Calculated properties

cleavage of HI* to H* + I* on Mo(110) with a preadsorbed Br adlayer of areal density 6.2 nm⁻², 1.12 nm² cell
functional: optB88-vdW//rev-vdW-DF2
remark: the same calculation in rev-vdW-DF2 missed its lab check on clean surfaces' barriers; any barrier to entering the layer is left out; the saddle is mainly another motion than the bond's breaking
energy of the activated complex relative to the reactant in the gas phase: -0.53 eV

reaction Ir(CH2CHCHCH2)(Cp)* → Ir(CH2CHCHCH2)* + (Cp)* on Ir(111) precovered with 7.4 O per nm², 1.61 nm² cell
functional: rev-vdW-DF2
remark: this method missed its lab check on clean surfaces' barriers; any barrier to entering the layer is left out; DFT didn't follow the whole path
energy of the activated complex relative to the reactant in the gas phase: 0.10 eV

Zn(C2H5)2(a) → Zn(C2H5)(a) + C2H5(a) on fluorine-precovered rhodium (111) at 9.9 F nm⁻², 1.01 nm² cell
functional: optB88-vdW//rev-vdW-DF2
remark: the same calculation in rev-vdW-DF2 missed its lab check on clean surfaces' barriers; only an estimate, as no saddle converged; a reactant or product has no intact minimum
energy of the activated complex relative to the reactant in the gas phase: -3.06 eV

reaction Ru(cymene)(tmm)* → Ru(tmm)* + cymene* on Ru(0001) precovered with 7.5 O per nm², 1.59 nm² cell, cymene: p-cymene, tmm: trimethylenemethane
functional: r2SCAN+rVV10//rev-vdW-DF2
remark: the same calculation in rev-vdW-DF2 missed its lab check on clean surfaces' barriers; the path may rise further; any barrier to entering the layer is left out; only an estimate, as no saddle converged
energy of the activated complex relative to the reactant in the gas phase: -0.29 eV